Simulation summary

| crystal | symmetry | case | functional | remark | result |
|---|---|---|---|---|---|
| Mo1 Si2 | - | step edge parallel to [001] between (110) terraces, C11b structure, unreconstructed, one layer high, from the vicinal (530) surface with terraces 9.0 Å wide, mean over the Si atoms with 6 neighbours within 3.13 Å | PBEsol | - | outward relaxation perpendicular to the vicinal surface relative to the bulk-terminated position 0.00 Å; mean bond-length relaxation (d − d_bulk)/d_bulk -0.3 % |
| a free-standing (101) film of 8 cation layers cut from polar orthorhombic (Pca21) Hf0.5Zr0.5O2 | - | polar axis c, Hf and Zr in alternate planes, with 1 × (O replaced by 2 F) on each face per 37 Å² cell | PBEsol on r²SCAN+rVV10 geometries | not checked against measurements | energy of the parent bulk crystal relative to the bulk monoclinic (P21/c) phase 55.2 meV per cation |
| amorphous Si3N4 with surface densities of 4.3 NH2 and 4.3 NH per nm² | - | reaction [C5H9O2]* + MoO2Cl2 → Cl* + [C5H9O2]MoO2Cl at a full inhibitor layer of pivalic acid (bound by tBuCOOH + NH2* → C5H9O2* + NH3; 3.4 per nm²), less one molecule per cell,, 1.16 nm² periodic slab model | optB88-vdW//r²SCAN+rVV10 | not checked against measurements; from a constrained structure, not a true saddle; its edge-sharing tetrahedra may be unusually reactive; one patch of a glass that a learned potential made; the slab has a lower form | energy of the transition state with respect to the separated reactants 0.25 eV; activation barrier relative to the adsorbed state 1.36 eV |
| gaseous FeCl2 | - | name: iron dichloride | ωB97X-D3(BJ) | - | zero point energy (ZPE) 0.064 eV |
| the gas-phase dissociation MgH(iPr)⁻ → MgH + iPr⁻ | - | - | ωB97M-V//ωB97X-D3(BJ) | not checked against measurements | 0 K dissociation energy 2.58 eV |
| Si(100)-(2×1), with one NH2 and one H on each dimer, and every NH2 on the same side of the row | - | recoil ejection of NH2 from the surface, whole NH2 group kicked along the outward surface normal, 1 N–Si bond to the surface, group's N atom 0.61 Å below the topmost atom, 1.18 nm² cell, 0 K | r2SCAN | this method missed its lab check on differences between elements' cohesive energies | neutral NH2 removal energy at frozen geometry 3.86 eV |
| Mg1 O1 | Fm-3m, No. 225 | PKA on the O sublattice, primary knock-on atom with 6 bonds to Mg, initial velocity along [-0.24 -0.73 1], 37° from head-on with a bonded neighbor, aimed 0.7 Å wide of the O atom 2.9 Å ahead, 184-atom system at 0 K | r²SCAN molecular dynamics | - | maximum kinetic energy of any atom other than the PKA at a recoil energy of 11.9 eV 1.7 eV; maximum kinetic energy of any atom other than the PKA at a recoil energy of 17.2 eV 2.5 eV; maximum kinetic energy of any atom other than the PKA at a recoil energy of 20.6 eV 3.8 eV; maximum kinetic energy of any atom other than the PKA at a recoil energy of 22.6 eV 2.7 eV; maximum kinetic energy of any atom other than the PKA at a recoil energy of 24.8 eV 2.8 eV |
| reaction RuO(PhEt)* → Ru(PhEt)* + O* on Ru(10-15) | - | PhEt: ethylbenzene | RPBE//rev-vdW-DF2 | the barrier may be too low, as DFT didn't follow the whole path | energy barrier for the surface reaction from the adsorbed initial state 0.31 eV |